Simulation summary

The 119Sn Mössbauer spectrum of Ca3InSn3 [C2/m] was studied in r2SCAN, where its mean isomer shift δ with respect to CaSnO3 or SnO2 equals 2.05 mm/s.